{"compound": "4H-SiC", "space_group": "P6₃mc, hexagonal", "system": "zinc-on-carbon substitution (Zn(C)), 4H, hexagonal C site, charge state -1, 1 unpaired electron", "method": "r2SCAN + T-matrix", "remark": "not checked against measurements; the defect's scattering is probably a little low; a weak resonance can come from the cell's size; leaves out scattering by the defect's spin or reorientation; rough, as its electronic state depends on the k-points", "phonon frequency at the scattering resonance [THz]": 3.9}
{"compound": "an isolated pair of neutral Co and Ni atoms", "system": "lowest electronic state found, relative to the separate atoms", "method": "scalar-relativistic CCSD(T)", "remark": "not checked against measurements", "potential energy of interaction with the atoms 0.6 Å apart [eV]": 605.0, "potential energy of interaction with the atoms 0.7 Å apart [eV]": 336.5, "potential energy of interaction with the atoms 0.8 Å apart [eV]": 197.5, "potential energy of interaction with the atoms 0.9 Å apart [eV]": 119.0, "potential energy of interaction with the atoms 1.1 Å apart [eV]": 41.63, "potential energy of interaction with the atoms 1.2 Å apart [eV]": 24.58}
{"compound": "gas-phase dissociative electron attachment e⁻ + Mo(CO)2(PMe3) → Mo(CO)2⁻ + PMe3", "method": "PBE0-D3(BJ)//ωB97X-D3(BJ)", "remark": "not checked against measurements", "0 K thermochemical limit for the reaction [eV]": 1.24}
{"compound": "restructured model of amorphous Si₃N₄ containing NH₂ and NH", "system": "recoil ejection of Si(NH2) from the surface, recoil: 15.18 eV to whole Si(NH₂), direction: outward normal, Si-N bonds to surface: 3, depth of group's Si below highest atom: 2.25 Å, cell: 1.16 nm², temperature: 0 K, one trajectory", "method": "r2SCAN molecular dynamics", "remark": "a learned potential made the glass", "net spin moment inside the atomic spheres of the Si(NH₂) at 132.42 fs [μ_B]": 0.34, "net spin moment inside the atomic spheres of the Si(NH₂) at 186.79 fs [μ_B]": 0.13}
{"compound": "low-density a-InGaZnO₄ (ρ = 4.75 g/cm³)", "system": "O atom (bonded to 2 In and 2 Zn; 3.93 Å from the defect) at interstitial H (charge +1; as a hydroxyl; nearest metals Zn at 2.4 Å, In at 2.5 Å, Zn at 2.8 Å, Zn at 2.9 Å and Ga at 3.2 Å)", "method": "LAK on r2SCAN geometries", "remark": "such values missed their lab check; a learned potential made the glass; includes a lasting rearrangement of the glass", "nuclear quadrupole coupling constant C_Q of ¹⁷O [MHz]": -2.29}
{"compound": "dipolar dissociation (DD) channel e⁻ + CF₃OCF=CF₂ → F⁻ + [CF₃OCFCF]⁺ + e⁻ (gas phase)", "system": "parent molecule: perfluoro(methyl vinyl ether)", "method": "B2GP-PLYP-D3(BJ)//ωB97X-D3(BJ)", "remark": "not checked against measurements; a ground state's spin is unsure", "0 K thermochemical limit for the reaction [eV]": 11.51}
{"compound": "an O vacancy holding one H in amorphous In-Ga-Zn oxide (In:Ga:Zn = 3:1:1)", "system": "charge +1, with H bonded to Zn at 1.68 Å, Zn at 1.82 Å, In at 2.25 Å, and 2.55 Å from the nearest O", "method": "r²SCAN", "remark": "a learned potential made the glass; this method's wavenumbers just missed their lab check", "frequency of the highest harmonic H mode [cm⁻¹]": 1456, "QTAIM charge of H [e]": -0.46}
{"compound": "layered hexagonal phase of Al₀.₇₅Sc₀.₂₅N with a gadolinium cation fraction of 12.5%, constrained to stay flat", "system": "σ = 0, single SQS configuration, Al₃₀Sc₁₂Gd₆N₄₈", "method": "GGA-PBEsol", "remark": "the same calculation in HSE06 missed its lab check; 4f levels left out", "calculated band gap (counting any defect levels) [eV]": 1.37}
{"compound": "FeB-type HfSi", "space_group": "Pnma", "system": "r2SCAN structure, axes b < c < a", "method": "r2SCAN + Boltzmann transport with a constant relaxation time", "remark": "this method missed its lab check on Hall coefficients for a constant mean free path", "low-field Hall coefficient R_0 for H ∥ a at T = 295 K [×10⁻¹⁰ m³/C]": -14.1, "295 K ordinary Hall coeff. (low field, B along b, − for electrons, + for holes) [×10⁻¹⁰ m³/C]": -26.0, "ordinary part of the weak-field Hall coefficient at 295 K for H//c (R_H < 0 if electron-like) [×10⁻¹⁰ m³/C]": -10.0, "ordinary Hall effect (OHE) coefficient averaged over orientations at 295 K (weak field, negative for electrons) [×10⁻¹⁰ m³/C]": -16.7}
{"compound": "TiN(111), with a full layer of NH in the places of the next N", "system": "band of the bend of NH bonded to three Ti (mixed with the skeletal bend at NH bonded to three Ti; the 3rd highest in wavenumber of 3 such; 17 modes per cell), cell covering 0.9 square nanometres", "method": "rev-vdW-DF2", "remark": "such values missed their lab check in r2SCAN+rVV10; an idealized termination", "intensity-weighted mean harmonic frequency [cm⁻¹]": 494}
{"compound": "BNB/Ir(111)", "method": "optB88-vdW//rev-vdW-DF2", "remark": "the same calculation in rev-vdW-DF2 missed its lab check", "reaction energy to form it from the gases BH₃, NH₃ and H₂ [eV]": -2.74}
{"compound": "Cl_i defect in amorphous Ga-Zn oxide, cation ratio Ga:Zn = 5:1", "system": "at a site where it relaxes in charge state -1 to a chloride ion with one Cl–Ga bond of 2.30 Å and two Cl–Zn bonds of 2.33 and 2.81 Å, Fermi level at the CBM, relative to ½Cl₂", "method": "r²SCAN", "remark": "a learned potential made the glass; not checked against measurements; one site in one model; includes a lasting rearrangement of the glass", "formation energy at charge -1 [eV]": -0.95}
{"compound": "Ru(cyclo[C(CHCH3)CHCHCHCH])(dmpd) adsorbed on Ru(0001)", "system": "dmpd: 2,4-dimethylpentadienyl", "method": "rev-vdW-DF2", "q_ads (Bader) [e]": -0.90, "Δφ on adsorption at 1.59 nm² per adsorbate [eV]": -1.26, "largest harmonic frequency of the adsorbed species [cm⁻¹]": 3080}
{"compound": "the gas-phase dissociative ionization e⁻ + SnMe3(NSi2H6) → SnMe3 + NSi2H6⁺ (rearranged) + 2 e⁻", "method": "r2SCAN-D4//ωB97X-D3(BJ)", "remark": "not checked against measurements", "0 K thermochemical limit for the reaction [eV]": 9.50}
{"compound": "β-ZrF₄(1̄11) surface", "system": "simulation cell with a 1.80 nm² cross-section parallel to the surface", "method": "HSE06-D3(BJ)//r2SCAN+rVV10", "E_VBM − E_vac of the slab [eV]": -11.23, "conduction band edge position of the slab vs. vacuum [eV]": -4.21}
{"compound": "Ga in place of one Si atom 0.6 Å below the Si-terminated hexagonal MoSi2(10-11) surface", "method": "r2SCAN+rVV10 on rescaled rev-vdW-DF2 geometries", "remark": "the same calculation in rev-vdW-DF2 missed its lab check on pure metals", "reaction energy of Ga-for-Si substitution by GaH₃ gas, with 3/2 H₂(g) and solid Si as by-products [eV]": -1.54, "E_segr from a like site at 4.5 Å depth to this site (negative if exothermic) [eV]": -0.46}
{"compound": "Ni(CH₂CHCH)(a) → Ni(a) + CH₂CHCH(a) on the (111) face of NiSi exposing both Ni and Si", "method": "RPBE//rev-vdW-DF2", "remark": "the saddle has no imaginary mode on a rigid slab", "E_TS − E_IS, with the adsorbed reactant as initial state [eV]": 0.74}
{"compound": "an isolated pair of neutral Ne and Ge atoms", "system": "lowest electronic state found, relative to the separate atoms", "method": "scalar-relativistic MP2", "remark": "not checked against measurements", "potential energy of interaction with the atoms 1.8 Å apart [eV]": 1.652, "potential energy of interaction with the atoms 2 Å apart [eV]": 0.787, "potential energy of interaction with the atoms 2.2 Å apart [eV]": 0.364, "potential energy of interaction with the atoms 2.4 Å apart [eV]": 0.157, "potential energy of interaction with the atoms 2.6 Å apart [eV]": 0.059}
{"compound": "gaseous Nb(NtBu)Cl", "system": "name: (tert-butylimido)chloroniobium", "method": "ωB97M-V//ωB97X-D3(BJ)", "remark": "not checked against measurements; spin-contaminated", "VEA [eV]": 1.07}
{"compound": "gaseous FCN⁺", "system": "doublet, cation of: cyanogen fluoride", "method": "ωB97X-D3(BJ)", "energy of zero-point vibrations [eV]": 0.268}
{"compound": "the gas-phase reaction GaMe2(NHMe) → GaMe2 + NHMe", "method": "ωB97M(2)//PBE0-D3(BJ)", "remark": "not checked against measurements", "bond dissociation enthalpy (BDE) at 298 K [kJ/mol]": 367.9}
{"compound": "gaseous BHI2", "method": "PBE0-D3(BJ)", "total dipole moment [D]": 0.14, "HOMO energy [eV]": -7.65, "calculated energy gap between the HOMO and LUMO [eV]": 5.27, "zero-point vibrational energy (ZPVE) [kJ/mol]": 34.0, "standard molar entropy at 298 K [J/(mol K)]": 307}
{"compound": "Ir monomer at a close-packed step on Rh(100)", "method": "r2SCAN+rVV10", "remark": "this method missed its lab check on barriers; the program warned about an electronic state; the slab's magnetism may be an artefact", "E_d on the upper terrace (hop mechanism) [eV]": 1.238, "step-edge diffusion barrier (hopping along the step's foot) [eV]": 0.918, "step-descent barrier by hopping, from the upper step edge [eV]": 1.543, "saddle-point energy for hopping down the step relative to the terrace-diffusion saddle point [eV]": 0.463, "push-out barrier for step descent, from the upper edge [eV]": 0.876, "Ehrlich-Schwoebel (ES) barrier, exchange mechanism, as descent saddle minus terrace saddle [eV]": -0.204}
{"compound": "the aqueous cleavage of the B-O bond of B(OH)2-OSi(OH)3 (a cluster model of borosilicate glass) by HF with acetic acid", "system": "3 further explicit waters, etchant at 1 mol/L, its parts already together, associative path", "method": "LC-ωPBE-D3(BJ)/SMD//B3LYP-D4", "remark": "this method missed its lab check; in ωB97M-V/SMD it lies below a neighboring minimum, so is no barrier from that side", "ΔG(separated reactants → TS2) at 25 °C (H transfer) [kJ/mol]": 20.3}